We ran r²SCAN+rVV10 on the reaction O-[C6H11]* + Ru(EtCp)2 → O-Ru(EtCp)* + [C6H11]EtCp (Ru(EtCp)2 = bis(ethylcyclopentadienyl)ruthenium) at a full inhibitor layer of 3-hexyne (bound by hexyne + H* → C6H11*; 3.0 per nm²), less one molecule per cell, on m-ZrO2(-111) hydroxylated with 4.5 bridging OH nm⁻² (1.33 nm² cell) (remark: not checked against measurements; other bonds change too; the reference layer relaxed to a lower form; the separated products may be too high) and found that its ΔE_rxn (separated reactants → separated products) is 1.30 eV.

We ran RPBE on diffusion of the Ru self-interstitial along the Σ9 (221)[1-10] symmetric tilt grain boundary in CsCl-type RuAl (remark: not checked against measurements) and found that its ΔEm ([1-10]) is 0.29 eV.

When the bcc W(110) / one sheet of 2H-TaS2 / bcc W(110) junction (listed from the bottom up, matched at 11:8:11 surface cells, strained by up to 2%, each crystal's close-packed rows turned from the last one's by 11° then 11°, taking the sheet's zigzag rows) is calculated with r²SCAN + Landauer transport (remark: this method missed its lab check on sharp joins of pure metals; an idealized interface), the AR is 8.53 fΩ m², the average electron reflection coefficient is 87.5 % and the specific Landauer conductance (per unit area) is 0.1027 ×10¹⁵ S/m².

When the reaction Ru(tmm)(CO)3 → Ru(tmm)(CO)2* + CO* (Ru(tmm)(CO)3 = tricarbonyl(trimethylenemethane)ruthenium) at a full inhibitor layer of 1-octanethiol (bound by OctSH → C8H17S* + ½ H2; 6.1 per nm²), less one molecule per cell, on bare Cu(111) surface (1.48 nm² cell, gas at 10 Pa) is calculated with transition-state theory on optB88-vdW//r²SCAN+rVV10 (remark: not checked against measurements; a higher saddle may lie on the way; an unconfirmed saddle; the inhibitors move aside, over an unknown barrier; the product can fall back, so it assumes a further step that takes 1 s; with estimated vibrations), the lg(r_net / s⁻¹) per site, competing pathways excluded, T = 150 °C is -44.0, the lg(r_net / s⁻¹) per site, competing pathways excluded, T = 250 °C is -38.1 and the lg(r_net / s⁻¹) per site, competing pathways excluded, T = 350 °C is -34.1.

We ran HSE on a Bi substitutional on Al in alpha-aluminum(III) oxide (most stable geometry for each charge state) (remark: the supercell may bias an open shell's anisotropy; not checked against measurements) and found that its change in defect formation energy at -1.5% volumetric strain under hydrostatic deformation, charge state +1, Fermi level at the VBM is 359 meV, its change in defect formation energy at +1.5% volumetric strain under hydrostatic deformation, charge state +1, Fermi level at the VBM is -350 meV, its formation energy at -2% (001) biaxial strain relative to the unstrained crystal, charge state +1, Fermi level at the valence band maximum is 979 meV, its formation energy at +2% (001) biaxial strain relative to the unstrained crystal, charge state +1, Fermi level at the valence band maximum is -705 meV, its strain-induced shift in formation energy for charge state q = +1 with EF at the valence band maximum, uniaxial stress along [100], ε = -1% is 168 meV and its strain-induced shift in formation energy for charge state q = +1 with EF at the valence band maximum, uniaxial stress along [100], ε = +1% is -127 meV.

When Hf2Pt3 (I4/mmm, #139) (r2SCAN structure) is calculated with HSE (remark: the lattice has imaginary phonons at 295 K in one or more functionals), the specific Sharvin conductance, (001) plane is 0.381 ×10¹⁵ S/m², the specific Sharvin conductance, (100) plane is 0.583 ×10¹⁵ S/m², the specific Sharvin conductance, (110) plane is 0.638 ×10¹⁵ S/m², the specific Sharvin conductance, (101) plane is 0.579 ×10¹⁵ S/m² and the specific Sharvin conductance, (111) plane is 0.634 ×10¹⁵ S/m².

We ran HSE06-D3(BJ)//r²SCAN+rVV10 on the etch step (*O)3Si(OH) + HF(g) + MeOH(g) → (*O)3SiF + CH3OH(g) + H2O(g) (HF replacing OH, with MeOH as the proton's relay) on α-cristobalite SiO2(101) with 4.9 single silanols per nm² (1.63 nm² cell) (remark: r2SCAN+rVV10 missed its lab check on barriers) and found that its Ea from the adsorbed state is 1.01 eV, its ETS − E_separated reactants is -0.35 eV, its barrier for the reverse step, starting from the adsorbed products is 1.02 eV and its overall energy barrier, desorption included (largest energy rise from any state to any later state) is 1.06 eV.

When the 8-formula-unit anatase TiO2 supercell with 3 Sn substituted for Ti (one quasi-random cell, stress-free, space group P2, the ideal anatase cell's axes a ≤ b) is calculated with PBEsol on r²SCAN+rVV10 geometries (remark: this method missed its lab check), the optical dielectric constant along the a axis is 5.49, the optical dielectric constant along the b axis is 5.49 and the optical dielectric constant along the c axis is 5.34.

We ran r²SCAN on 1/3[1-100](0001) slip in Y (P6_3/mmc, #194) and found that its magnitude of the slip vector is 2.126 Å.

When the C–Zr pair (neutral atoms, isolated) (lowest electronic state found, relative to the separate atoms) is calculated with scalar-relativistic PBE0 (remark: not checked against measurements), the E_int at R = 1.5 Å is -3.623 eV.

When polar orthorhombic (Pca21) Hf0.5Zr0.5O2 with Mo on 12.5% of the cation sites and compensating vacancies on 6.25% of the cation sites (stress-free, one quasi-random Zr14Hf12Mo4O64 cell, single domain, axis 1 the long one and 3 along the polarization as counted from fluorite) is calculated with r²SCAN+rVV10 (remark: not checked against measurements; uncertain, as one strain is very soft; functionals disagree widely), the piezoelectric charge constant d33 is -1.6 pm/V.

We ran HSE06 (relaxed in HSE06) on oxygen vacancy in amorphous In–Ga–Zn–O (In:Ga:Zn = 4:1:1) (174-atom sample no. 5, Fermi level at the conduction band minimum, against ½O2) (remark: a learned potential made the glass; not checked against measurements; the highest saddle's energy is only estimated; a lower path may be missing) and found that its E_f + Em (lowest formation energy, long-range migration barrier), q = +2 is 3.29 eV.

When a Mo atom (in C6H6Mo; bonded to 6 C, and to O and 3 Mo of the surface) of reacted Mo(C6H6)2 (split into C6H6Mo (on Mo and O) and C6H6 (with no bond to the surface)) on Mo(110)-(2×1)-O (θ = 1/2, 3-fold hollow sites) (coverage 0.89 per nm²) is calculated with PBEsol ΔSCF on r²SCAN+rVV10 geometries (remark: its lab check passed, but had no case like this; other products may be lower; less sure for a transition metal in a compound), the molybdenum 3d5/2 electron binding energy below the Fermi level after calibration against a single experimental peak is 227.58 eV and the XPS chemical shift of Mo 3d5/2 from the substrate component is -0.31 eV.

When the post-reaction complex in the gas-phase reaction of MoO2Br2 with SiH(NH2)3 to give MoH(O)2Br and SiBr(NH2)3 (singlet; second reactant: a molecular model of a hydride on nitride; surface modeled: silicon nitride) is calculated with ωB97X-D3(BJ), the Mo–Br distance (bond broken in the reaction) is 4.98 Å, the Mo–Br Mayer BO (bond cleaved in the reaction) is 0.00, the Si–H distance (bond broken in the reaction) is 2.54 Å, the Si–H Mayer BO (bond cleaved in the reaction) is 0.06, the Mo–H separation for the bond created by the reaction is 1.72 Å and the Mayer bond order of the Mo–H bond formed in the reaction is 0.85.

We ran RPBE on rescaled rev-vdW-DF2 geometries on Al-terminated Al3Ti(110) with one Al atom in the surface plane replaced by Ti (remark: the same calculation in rev-vdW-DF2 missed its lab check on pure metals) and found that its formation energy of substitutional Ti on the Al site (referenced to the elemental solids) is 1.05 eV and its segregation energy relative to the equivalent site 5.4 Å below the surface (negative if this site is favored) is 0.31 eV.

We ran rev-vdW-DF2 on SiH2OC(CH3)(CHC(CH3)(O)) adsorbed on Ni/Si-terminated NiSi(111) (remark: this method missed its lab check) and found that its formation energy with CH4(g), H2O(g), SiH4(g) and H2(g) as reference species is 2.43 eV.

We ran DD-PBE0 on HSE06 geometries on a C–Au defect pair (C_i–Au_Si) in diamond cubic Si (Fd-3m, #227) (charge -2, spin 1/2, about Cs symmetry, nucleus: C with 3 Si at 1.81 to 1.86 Å, part of the defect and with the most spin) (remark: another electronic state than HSE06's) and found that its isotropic HFCC for ¹³C is 11.8 MHz, its ¹³C anisotropic hyperfine parameter b (A∥ = a + 2b) is 12.3 MHz and its integrated spin magnetization in the atom's Voronoi volume is 0.138 electrons.

We ran r²SCAN on the CsCl-type NiAl(110) / about 5 Å of melt-quenched TaN / CsCl-type NiAl(110) junction (the lowest in energy of 3 small samples, listed from the bottom up, close-packed rows parallel) (remark: a learned potential made the glass; the film has reacted with the leads) and found that its mean Bader charge of the interlayer's Ta atoms is 1.71 e and its mean Bader charge of the interlayer's N atoms is -1.71 e.

We ran GGA-PBEsol on rutile TiO2 with 2 Ga for Ti and 1 W for Ti in 8 formula units (lowest arrangement found, stress-free, space group C2, the ideal rutile cell's axes a ≤ b, single domain at 0 K and fixed strain) (remark: the same calculation in r2SCAN+rVV10 missed its lab check; functionals disagree over twofold along one direction; functionals disagree on whether it's polar; the cell is polar, so this may be a frozen ferroelectric's response; undoped rutile TiO2 comes out much too soft) and found that its average static dielectric constant is 117, its static k-value in the a direction is 139, its b-axis static k value is 139 and its εc(0) is 74.8.

When the Al(CH3)3/Rh(111) adsorption system is calculated with optB88-vdW//rev-vdW-DF2 (remark: the same calculation in rev-vdW-DF2 missed its lab check), the surface binding energy of the adsorbate, Eb (negative if bound) is -2.16 eV and the E_form (ref. Al(s), CH4(g), H2(g)) is -0.34 eV.

When a free-standing (001) film of 6 cation layers cut from polar orthorhombic (Pca21) Hf0.5Zr0.5O2 (polar axis c, Hf and Zr in alternate planes, with 1 × (F⁻ added on the positive face and O replaced by F on the negative face) per 26 Å² cell) is calculated with r²SCAN+rVV10 (remark: not checked against measurements; the k-mesh can miss a band edge), the electron affinity χ of the positively poled surface, referenced to the bulk conduction band minimum is 2.19 eV and the electron affinity of the P− face measured from the bulk EC is 3.11 eV.

We ran LAK on r²SCAN geometries on an O atom (bonded to 1 In, 1 Ga and 1 Zn; 3.51 Å from the defect) at interstitial H (charge +1; as a hydroxyl; nearest metals In at 2.6 Å, In at 2.7 Å, In at 2.8 Å, Ga at 2.8 Å and Zn at 2.9 Å) in InGaZnO4 (amorphous, quench rate = 270 K/ps) (remark: such values missed their lab check; a learned potential made the glass; includes a lasting rearrangement of the glass) and found that its ¹⁷O quadrupole coupling C_Q (eQV_zz/h) is 4.25 MHz.

When the gas-phase dissociation B(OEt) → B + OEt is calculated with r²SCAN-D4//ωB97X-D3(BJ) (remark: not checked against measurements; a structure keeps a stray imaginary mode), the bond dissociation energy D_0 is 6.03 eV.

We ran HSE on H at an interstitial site (H_i) in hexagonal BN (at the measured lattice, charge 0, spin 1/2, about C3v symmetry, nucleus: H with 1 B at 1.37 Å, part of the defect and with the most spin) (remark: this charge is never the stable one) and found that its ¹H isotropic hyperfine coupling constant is 966 MHz, its electron–nuclear dipolar coupling A_dip of ¹H (A∥ = A_iso + 2A_dip) is 7.40 MHz, its integrated spin magnetization in the atom's Voronoi volume is 0.437 electrons, its Ns↑ − Ns↓ in the atom's PAW sphere is 0.253 electrons and its spin-up minus spin-down p occupation in the atom's PAW sphere is 0.002 electrons.